Simulation summary

Q: What does SOGGA11 give for Al₄N₃P in Cm, #8?
A: The atomic volume is 12.5 Å^3/atom.

Task: estimate the SevenNet-0 (machine-learned potential) result for Ca₂AuO₂Br in R-3m, #166 ((0001) biaxial strain, ε = -1.5%).
Answer: atomic volume 20.3 Å^3/atom